Calculated properties

| crystal | symmetry | system | theory | result |
|---|---|---|---|---|
| Au2Ag | I41/amd | - | optB88-vdW | DOS within ~0.4 eV of E<sub>F</sub> 0.310 states/eV per atom |
| NaLi2WO3F3 | R3 | - | PET-MAD-S 1.6 (machine-learned potential) | elastic tensor component C<sub>44</sub> 30.97 GPa; largest normal-mode wavenumber at the simulation cell's Brillouin-zone center 924.0 1/cm; mixing energy relative to Na<sub>3</sub>WO<sub>3</sub>F<sub>3</sub> and Li<sub>3</sub>WO<sub>3</sub>F<sub>3</sub> in the R3 structure -1.999 meV/atom; VRH Poisson's ratio 0.252; polycrystalline longitudinal elastic wave velocity v<sub>l</sub> 4.600 km s⁻¹; transverse sound velocity v<sub>t</sub> of the polycrystalline aggregate 2.649 km s⁻¹ |
| TiInNi<sub>2</sub>O<sub>6</sub> | R3, No. 146 | - | GGA-PBEsol | ΔE<sub>f</sub> -1.67 eV per atom |
| TiTa<sub>6</sub>Nb<sub>2</sub> | P-3m1, No. 164 | (0001) surface plane, 17.0 Å film | HSE | E<sub>vac</sub> − E<sub>F</sub> 3.86 eV |
| SrMgAl<sub>4</sub> | P6/mmm, No. 191 | (10-10) surface plane, 8.0 Å film | HLE17 | E<sub>vac</sub> − E<sub>F</sub> 4.99 eV |
| Ga<sub>2</sub>TeSe | P-1, No. 2 | - | rVV10 | calculated highest occupied to lowest unoccupied eigenvalue gap 0.114 eV |
| GaAlAsSb | R3m, No. 160 | (11-20) surface plane, 4.2 Å film | r²SCAN | mean nearest-neighbour (NN) spacing 2.474 angstrom; z<sub>max</sub> − z<sub>min</sub> of the slab's atomic positions 2.938 angstrom; shortest interatomic distance d<sub>min</sub> 2.386 angstrom |
| Ta<sub>4</sub>Ga<sub>2</sub>N | Pbam, No. 55 | - | GGA-PBEsol | DOS within ~0.4 eV of E<sub>F</sub> 0.396 states/eV per atom |